Calculated properties

the aqueous cleavage of the Si-Si bond of SiH-Si at a corner of a ten-atom cage cut from silicon and capped with H, as on a (111) face (a cluster model of silicon) by HF with H3O⁺, 3 further explicit waters, etchant at 1 mol/L, its parts already together, direct path with no adduct; r²SCAN-D4/SMD//B3LYP-D4 (remark: this method missed its lab check); Gibbs energy of activation at 25 °C taken as the largest increase from the reactants or any preceding minimum: 158.4 kJ mol⁻¹; log10 of the pseudo-first-order Eyring rate constant per bond in s⁻¹ at 25 °C and 1 mol/L preassociated etchant: -15.0
the aqueous cleavage of the Al-O bond of [Al(OH)3-OSi(OH)3]⁻ (a cluster model of a silicate of Al) by water, 3 further explicit waters, in pure water, hydrolysis; ωB97M-V/C-PCM//B3LYP-D4 (remark: this method missed its lab check; the metal has fewer neighbors than in many solids, so may react far more easily than its film; the metal may hold too few waters; ωB97M-V's barriers on metals are below measured ones; forms with a further bridge, which can be much lower, were left out); Gibbs energy of activation at 25 °C taken as the largest increase from the reactants or any preceding minimum: 56.7 kJ mol⁻¹; common logarithm of the transition-state theory (TST) rate per bond per second in pure water at 25 °C: 2.9
aqueous-phase scission by HCl of the In–O linkage in the [In(OH)3–OSi(OH)3]⁻ cluster representing a silicate of indium, 3 further explicit waters, etchant at 1 mol/L, its parts already together, a path on which the metal first binds the new group; ωB97M-V/C-PCM//B3LYP-D4 (remark: this method missed its lab check; the metal has fewer neighbors than in many solids, so may react far more easily than its film; the metal may hold too few waters; ωB97M-V's barriers on metals are below measured ones; forms with a further bridge, which can be much lower, were left out); Gibbs energy of activation at 25 °C taken as the largest increase from the reactants or any preceding minimum: 25.4 kJ mol⁻¹; log10 of the pseudo-first-order Eyring rate constant per bond in s⁻¹ at 25 °C and 1 mol/L preassociated etchant: 8.3
the aqueous cleavage of the Ga-O bond of Ga(OH)2(H2O)-OZn(OH)(H2O)2 (a cluster model of an oxide of In, Ga, Zn or Sn, such as IGZO or ITO) by water, 3 further explicit waters, in pure water, hydrolysis; r²SCAN-D4/SMD//B3LYP-D4 (remark: this method missed its lab check; the metal has fewer neighbors than in many solids, so may react far more easily than its film; the metal may hold too few waters; ωB97M-V's barriers on metals are below measured ones; forms with a further bridge, which can be much lower, were left out); Gibbs energy of activation at 25 °C taken as the largest increase from the reactants or any preceding minimum: 33.4 kJ mol⁻¹; common logarithm of the transition-state theory (TST) rate per bond per second in pure water at 25 °C: 6.9
the aqueous cleavage of the Si-H bond of Si(SiH3)(OH)2-H (a cluster model of silicon) by NH2O⁻, 3 further explicit waters, etchant at 1 mol/L, associative path; LC-ωPBE-D3(BJ)/SMD//B3LYP-D4 (remark: this method missed its lab check; a lower path may exist); Gibbs energy of activation at 25 °C taken as the largest increase from the reactants or any preceding minimum: 71.3 kJ mol⁻¹; lg(k/s⁻¹) per bond from Eyring theory at 25 °C and c(etchant) = 1 mol/L: 0.3
SiH3-SnH3 + H2O2 reaction in water (Si–Sn bond oxidation, cluster model of SiGeSn), 3 further explicit waters, etchant at 1 mol/L, a second alternative to the lowest path found, multistep oxidation; ωB97M-V/C-PCM//B3LYP-D4 (remark: this method missed its lab check); Gibbs energy of activation at 25 °C taken as the largest increase from the reactants or any preceding minimum: 130.7 kJ mol⁻¹
Ge-H scission by F⁻(aq) (SiGe model cluster: Ge(GeH3)(SiH3)2-H), 3 further explicit waters, etchant at 1 mol/L, direct path with no adduct; r²SCAN-D4/SMD//B3LYP-D4 (remark: this method missed its lab check; ωB97M-V's barriers for Ge and SiGe are far above those from measured etch rates); Gibbs energy of activation at 25 °C taken as the largest increase from the reactants or any preceding minimum: 170.1 kJ mol⁻¹; lg(k/s⁻¹) per bond from Eyring theory at 25 °C and c(etchant) = 1 mol/L: -17.0
oxidation of the Si-Ge bond in the SiGe cluster model SiH(GeH3)(SiH3)-GeH3 by aqueous peracetic acid, 3 further explicit waters, etchant at 1 mol/L, an alternative to the lowest path found, multistep oxidation; ωB97M-V/C-PCM//B3LYP-D4 (remark: this method missed its lab check; rough, as a constrained structure stands in for a saddle; ωB97M-V's barriers for Ge and SiGe are far above those from measured etch rates); Gibbs energy of activation at 25 °C taken as the largest increase from the reactants or any preceding minimum: 132.0 kJ mol⁻¹
aqueous oxidation of the Si-Si bond of Si(OH)3-SiH2BH3⁻ (a cluster model of boron-doped silicon) by peracetic acid, 3 further explicit waters, etchant at 1 mol/L, multistep oxidation; LC-ωPBE-D3(BJ)/SMD//B3LYP-D4 (remark: this method missed its lab check); Gibbs energy of activation at 25 °C taken as the largest increase from the reactants or any preceding minimum: 98.8 kJ mol⁻¹; lg(k/s⁻¹) per bond from Eyring theory at 25 °C and c(etchant) = 1 mol/L: -4.5
the aqueous cleavage of the Si-Ge bond of SiH2(OH)-GeH3 (a cluster model of SiGe) by acid hydrolysis with H3O⁺, 3 further explicit waters, etchant at 1 mol/L, direct path with no adduct; DLPNO-CCSD(T)/CBS//B3LYP-D4 plus ωB97M-V/SMD solvation (remark: this method missed its lab check; probably too high, as the hydronium must stay beside the bond; ωB97M-V's barriers for Ge and SiGe are far above those from measured etch rates); Gibbs energy of activation at 25 °C taken as the largest increase from the reactants or any preceding minimum: 140.4 kJ mol⁻¹; lg(k/s⁻¹) per bond from Eyring theory at 25 °C and c(etchant) = 1 mol/L: -11.8
H2O2/HF oxidation of the Si-H bond in the SiGe cluster model SiH(GeH3)2-H, in water, 3 further explicit waters, etchant at 1 mol/L, its parts already together, an alternative to the lowest path found, one-step oxidation; r²SCAN-D4/SMD//B3LYP-D4 (remark: this method missed its lab check); Gibbs energy of activation at 25 °C taken as the largest increase from the reactants or any preceding minimum: 114.3 kJ mol⁻¹
the aqueous cleavage of the Sc-N bond of ScCl2(H2O)-NHSc(OH)2(H2O) (a cluster model of ScN) by F⁻, 3 further explicit waters, etchant at 1 mol/L, a path on which the metal first binds the new group; r²SCAN-D4/SMD//B3LYP-D4 (remark: this method missed its lab check; the metal has fewer neighbors than in many solids, so may react far more easily than its film; the metal may hold too few waters; ωB97M-V's barriers on metals are below measured ones; forms with a further bridge, which can be much lower, were left out); Gibbs energy of activation at 25 °C taken as the largest increase from the reactants or any preceding minimum: 50.7 kJ mol⁻¹; lg(k/s⁻¹) per bond from Eyring theory at 25 °C and c(etchant) = 1 mol/L: 3.9
wet-etch step in which aqueous OH⁻ breaks the Si-O bond of the SiO2 cluster model Si(OH)F2-OSiH3, 4 further explicit waters, etchant at 1 mol/L, associative path; ωB97M-V/C-PCM//B3LYP-D4 (remark: this method missed its lab check); Gibbs energy of activation at 25 °C taken as the largest increase from the reactants or any preceding minimum: 57.3 kJ mol⁻¹; lg(k/s⁻¹) per bond from Eyring theory at 25 °C and c(etchant) = 1 mol/L: 2.8
F⁻-induced Si–O bond scission of Si(OH)3-OH in water, 1 further explicit water, etchant at 1 mol/L, associative path; LC-ωPBE-D3(BJ)/SMD//B3LYP-D4 (remark: this method missed its lab check; with so few waters the barrier may be far off); Gibbs energy of activation at 25 °C taken as the largest increase from the reactants or any preceding minimum: 64.4 kJ mol⁻¹; lg(k/s⁻¹) per bond from Eyring theory at 25 °C and c(etchant) = 1 mol/L: 1.5
HF-induced splitting of Ga(OH)2(H2O)-AsH2 (GaAs model cluster) at its Ga–As bond under aqueous conditions, 4 further explicit waters, etchant at 1 mol/L, an alternative to the lowest path found, direct path with no adduct; ωB97M-V/C-PCM//B3LYP-D4 (remark: this method missed its lab check; the metal has fewer neighbors than in many solids, so may react far more easily than its film; the metal may hold too few waters; ωB97M-V's barriers on metals are below measured ones); Gibbs energy of activation at 25 °C taken as the largest increase from the reactants or any preceding minimum: 105.1 kJ mol⁻¹
the aqueous cleavage of the Ti-O bond of Ti(OH)3-OTi(OH)3 (a cluster model of TiO2) by acid hydrolysis with H3O⁺, 1 further explicit water, etchant at 1 mol/L, hydrolysis; LC-ωPBE-D3(BJ)/SMD//B3LYP-D4 (remark: this method missed its lab check; the metal has fewer neighbors than in many solids, so may react far more easily than its film; the metal may hold too few waters; with so few waters the barrier may be far off; ωB97M-V's barriers on metals are below measured ones; forms with a further bridge, which can be much lower, were left out); Gibbs energy of activation at 25 °C taken as the largest increase from the reactants or any preceding minimum: 44.6 kJ mol⁻¹; lg(k/s⁻¹) per bond from Eyring theory at 25 °C and c(etchant) = 1 mol/L: 5.0
the aqueous cleavage of the Ga-O bond of Ga(OH)2(H2O)-OZn(OH)(H2O)2 (a cluster model of an oxide of In, Ga, Zn or Sn, such as IGZO or ITO) by HF, 3 further explicit waters, etchant at 1 mol/L, a path on which the metal first binds the new group; ωB97M-V/C-PCM//B3LYP-D4 (remark: this method missed its lab check; the metal has fewer neighbors than in many solids, so may react far more easily than its film; the metal may hold too few waters; ωB97M-V's barriers on metals are below measured ones; forms with a further bridge, which can be much lower, were left out); Gibbs energy of activation at 25 °C taken as the largest increase from the reactants or any preceding minimum: 36.7 kJ mol⁻¹; lg(k/s⁻¹) per bond from Eyring theory at 25 °C and c(etchant) = 1 mol/L: 6.4
wet-etch step in which aqueous NH2O⁻ breaks the Ge-Si bond of the SiGe cluster model GeH(OH)2-SiH3, 3 further explicit waters, etchant at 1 mol/L, associative path; r²SCAN-D4/SMD//B3LYP-D4 (remark: this method missed its lab check; ωB97M-V's barriers for Ge and SiGe are far above those from measured etch rates); Gibbs energy of activation at 25 °C taken as the largest increase from the reactants or any preceding minimum: 92.5 kJ mol⁻¹; lg(k/s⁻¹) per bond from Eyring theory at 25 °C and c(etchant) = 1 mol/L: -3.4
aqueous Si(OH)3-OSi(NH2)3 + HF reaction (Si–O cleavage, silicon oxynitride cluster model), 3 further explicit waters, etchant at 1 mol/L, associative path; r²SCAN-D4/SMD//B3LYP-D4 (remark: this method missed its lab check); Gibbs energy of activation at 25 °C taken as the largest increase from the reactants or any preceding minimum: 44.5 kJ mol⁻¹; lg(k/s⁻¹) per bond from Eyring theory at 25 °C and c(etchant) = 1 mol/L: 5.0
aqueous cleavage of the Ge-Si bond of Ge(OH)-Si at a corner of a ten-atom cage cut from silicon and capped with H, as on a (111) face, with Si elsewhere (a cluster model of SiGe) by OH⁻, 3 further explicit waters, etchant at 1 mol/L, an alternative to the lowest path found, associative path; LC-ωPBE-D3(BJ)/SMD//B3LYP-D4 (remark: this method missed its lab check; ωB97M-V's barriers for Ge and SiGe are far above those from measured etch rates); Gibbs energy of activation at 25 °C taken as the largest increase from the reactants or any preceding minimum: 117.4 kJ mol⁻¹
the aqueous cleavage of the Si-O bond of Si(OSiH3)(CH3)2-OSiH3 (a cluster model of a low-k organosilicate) by F⁻ with NH4⁺, 3 further explicit waters, etchant at 1 mol/L, its parts already together, associative path; ωB97M-V/C-PCM//B3LYP-D4 (remark: this method missed its lab check); Gibbs energy of activation at 25 °C taken as the largest increase from the reactants or any preceding minimum: 79.3 kJ mol⁻¹; log10 of the pseudo-first-order Eyring rate constant per bond in s⁻¹ at 25 °C and 1 mol/L preassociated etchant: -1.1
cleavage of the Si–N bond of the silicon nitride cluster model SiF3-NHSiH3 by H3PO4 in aqueous solution, 4 further explicit waters, etchant at 1 mol/L, associative path; PBE0-D3(BJ)/SMD//B3LYP-D4 (remark: this method missed its lab check; another path, with a much lower barrier, may be taken instead; ωB97M-V's Si-N barriers are far below those from measured etch rates); Gibbs energy of activation at 25 °C taken as the largest increase from the reactants or any preceding minimum: 42.6 kJ mol⁻¹; lg(k/s⁻¹) per bond from Eyring theory at 25 °C and c(etchant) = 1 mol/L: 5.3
aqueous cleavage of the Si-O bond of Si(CH3)2-O in the ring Si(CH3)2O(SiH2O) (a cluster model of a low-k organosilicate) by water, 3 further explicit waters, in pure water, associative path; DLPNO-CCSD(T)/CBS//B3LYP-D4 plus ωB97M-V/SMD solvation (remark: this method missed its lab check); Gibbs energy of activation at 25 °C taken as the largest increase from the reactants or any preceding minimum: 59.5 kJ mol⁻¹; common logarithm of the transition-state theory (TST) rate per bond per second in pure water at 25 °C: 2.4
reaction of the F⁻ anion with Si(OH)2F–OSiH3 (model compound for SiO2) that cleaves the Si–O linkage in water, no further explicit waters, etchant at 1 mol/L, associative path; ωB97M-V/SMD//B3LYP-D4 (remark: this method missed its lab check; with so few waters the barrier may be far off); Gibbs energy of activation at 25 °C taken as the largest increase from the reactants or any preceding minimum: 70.4 kJ mol⁻¹; lg(k/s⁻¹) per bond from Eyring theory at 25 °C and c(etchant) = 1 mol/L: 0.5